Simulation summary

With CCSD(T)//ωB97X-D3(BJ), we obtain for the gas-phase dissociative ionization e⁻ + BMe2F → BMe2 + F⁺ + 2 e⁻ (remark: not checked against measurements) a thermochemical reaction threshold ΔE(0 K) of 24.63 eV.

With B2GP-PLYP-D3(BJ)//ωB97X-D3(BJ), we obtain for the dissociative attachment process e + FeOF → F⁻ + FeO in the gas phase (remark: not checked against measurements; a ground state's spin is unsure) a thermochemical reaction threshold ΔE(0 K) of 2.29 eV.

Calculations on the gas-phase dissociative electron attachment e⁻ + O2 → O⁻ + O (parent molecule: oxygen) with PBE0-D3(BJ)//ωB97X-D3(BJ) (remark: not checked against measurements) yield a thermochemical reaction threshold ΔE(0 K) of 3.91 eV.

With CCSD(T)//ωB97X-D3(BJ), we obtain for the gas-phase ion-pair formation e⁻ + SH(NEtMe) → SH⁻ + NEtMe⁺ (rearranged) + e⁻ (remark: not checked against measurements) a thermochemical reaction threshold ΔE(0 K) of 5.47 eV.

Calculations on the gas-phase dissociative ionization e⁻ + Mo(C4H6)(CO) → Mo(CO) + 1,3-C4H6⁺ + 2 e⁻ (ligand: butadiene) with PBE0-D3(BJ)//ωB97X-D3(BJ) (remark: not checked against measurements) yield a thermochemical reaction threshold ΔE(0 K) of 11.53 eV.

With PBE0-D3(BJ)//ωB97X-D3(BJ), we obtain for the gas-phase dissociative electron attachment e⁻ + BuPO3H2 → CH2CH2P(O)(OH)2⁻ (rearranged) + C2H5 (parent molecule: butylphosphonic acid) (remark: not checked against measurements) a thermochemical reaction threshold ΔE(0 K) of 0.32 eV.

With r2SCAN-D4//ωB97X-D3(BJ), we obtain for the dissociative attachment process e + MoH4 → H⁻ + MoH3 in the gas phase (remark: not checked against measurements) a thermochemical reaction threshold ΔE(0 K) of 1.81 eV.

With PBE0-D3(BJ)//ωB97X-D3(BJ), we obtain for the reaction PbH(g) + e⁻ → Pb⁺(g) + H⁻(g) + e⁻ (remark: not checked against measurements) a thermochemical reaction threshold ΔE(0 K) of 8.34 eV.

Calculations on the gas-phase dissociative ionization e⁻ + WF5(OH) → WF5 + OH⁺ + 2 e⁻ with PBE0-D3(BJ)//ωB97X-D3(BJ) (remark: not checked against measurements) yield a thermochemical reaction threshold ΔE(0 K) of 17.01 eV.

Calculations on the gas-phase dissociative ionization e⁻ + Rh(CO)(PMe3) → Rh(PMe3) + CO⁺ + 2 e⁻ with ωB97M-V//ωB97X-D3(BJ) (remark: not checked against measurements) yield a thermochemical reaction threshold ΔE(0 K) of 15.85 eV.

With ωB97M-V//ωB97X-D3(BJ), we obtain for the gas-phase dissociative electron attachment e⁻ + SiMeI2 → SiMeI⁻ + I (remark: not checked against measurements) a thermochemical reaction threshold ΔE(0 K) of 0.65 eV.

With PBE0-D3(BJ)//ωB97X-D3(BJ), we obtain for the dissociative attachment process e + SeO2Br2 → O⁻ + SeOBr2 in the gas phase (remark: not checked against measurements) a thermochemical reaction threshold ΔE(0 K) of 0.84 eV.